Computed values

DFT (PBEsol) gives a neutral yttrium vacancy in La₂Y₂Sn₂O in I4/mmm (pure-element reservoirs, 35-atom supercell) a formation energy of 1.38 eV.

DFT (PBEsol) gives a neutral palladium vacancy in SrCa₂Pd₂ in P4/mbm (pure-element reservoirs, 30-atom supercell) a formation energy of 1.32 eV.

HSE06 hybrid DFT predicts that HfNiSi2 in P4/nmm (remark: doubtful: it includes the strain energy of another functional's geometry) has a heat of formation of -0.63 eV atom⁻¹.

rVV10 predicts that Sc3Hf3MnTeSe in P-6 has a mean atomic volume of 20.8 Å3/atom.

HSE06 hybrid DFT gives a neutral manganese-on-zirconium antisite defect in Hf₃Zr₃MnSn₂ in P31m (pure-element reservoirs, 27-atom supercell) (remark: doubtful: it includes the strain energy of another functional's geometry) a formation energy of -1.61 eV.

DFT (PBEsol) gives the Mg₂LaInSi(1 0 0) surface in I4mm (4.4 Å thick film) a calculated band gap of 0.00 eV.

r²SCAN+SOC gives a neutral gallium vacancy (5-fold site) in Y₂AuCu₄Ga₃ in P4̄m2 (supercell of 30 atoms) a density of states N(E) averaged over approximately E_F ± 0.4 eV of 0.501 states/eV per atom.

DFT (PBEsol) predicts that ordered BaGa₁.₅Al₀.₅ in Fmmm has a density of states N(E) averaged over approximately E_F ± 0.4 eV of 0.665 states/eV per atom.

BEEF-vdW gives palladium-site nickel (4-fold site) in Sr₂Pd₃ZnSi₄ in C222 (1/9 substitution) a density of states N(E) averaged over approximately E_F ± 0.4 eV of 0.422 states/eV per atom.

DFT (PBEsol) gives BaFeCuGa₅ in C2/m a magnetic moment per atom of 0.12 μ_B/atom.

r2SCAN meta-GGA predicts that SrNiSiN in P4/nmm has a density of states N(E) averaged over approximately E_F ± 0.2 eV of 0.360 states/eV per atom.

HSE06 hybrid DFT predicts that FeAlGe in P4/nmm has a calculated band gap of 0.00 eV.